DFT results

1. short-circuited Mo(110)/ZrO₂(001)/Mo(110) capacitor with a polar Pca2_1 film, 8 cation planes thick, bcc Mo strained to fit the film, abrupt single-domain model, polarization counted from cubic fluorite, with 1 O removed for each outermost cation at its top interface, polarized away from the top interface, planes counted from the interface that the polarization points away from: r2SCAN+rVV10 (remark: not checked against measurements) mean cation Bader charge in cation plane 1 2.14 e, mean cation Bader charge in cation plane 2 2.67 e, mean cation Bader charge in cation plane 3 2.68 e, mean cation Bader charge in cation plane 4 2.68 e, mean cation Bader charge in cation plane 5 2.68 e, mean cation Bader charge in cation plane 6 2.68 e